DFT results

formula, system, method, remark, result
near-interface V_As in a pseudomorphic In0.5Al0.5As/In0.5Ga0.5As(001) heterostructure, "z = 9.5 Å into In0.5Ga0.5As, with z = 0 at interface 2, site surrounded by 2 Ga and 2 In nearest neighbours", HISS, one site in one model; one charge is only metastable; not converged with the cell's size; the same calculation in HSE06 missed its lab check, energy of the +1/-1 transition level relative to the valence-band edge of In0.5Ga0.5As 0.97 eV; energy of the 0/-1 transition level relative to the valence-band edge of In0.5Ga0.5As 0.95 eV; energy of the -1/-2 transition level relative to the valence-band edge of In0.5Ga0.5As 1.41 eV
bare β-Ga2O3(010), "ordered monolayer of C6H6O (R-OH → RO* + H*, R = phenyl, H* on a surface anion), 1-molecule cell, 1.46 molecules/nm²", BEEF-vdW on rev-vdW-DF2 geometries, "not checked against measurements; the uncoated surface has a lower, rebuilt form; includes a rearrangement of the surface", reaction energy per molecule relative to the uncoated surface and gas-phase molecules (negative = favorable) -2.42 eV
"association of [WO3(OH)]⁻ with C7H6O3 in aqueous solution, yielding [WO2(C7H4O3)(OH)(H2O)]⁻", "ligand, in any protonation state: salicylate", r2SCAN-D4/SMD//B3LYP-D4 with no outer waters, "not checked against measurements, and ωB97M-V/SMD's mean absolute error on binding constants is 9.3 log units", log K at 25 °C 2.0
amorphous In-Ga oxide (In:Ga = 1:5), "O atom (bonded to 3 Ga; 2.43 Å from the defect) at interstitial H (charge -1; as H on metal; nearest metals Ga at 1.6 Å, Ga at 2.3 Å, Ga at 2.4 Å, Ga at 2.8 Å and Ga at 3.0 Å)", r2SCAN, such values missed their lab check; a learned potential made the glass; usually not the lowest form at this charge, ¹⁷O quadrupole coupling C_Q (eQV_zz/h) 5.79 MHz; asymmetry ηQ of the quadrupole coupling tensor 0.32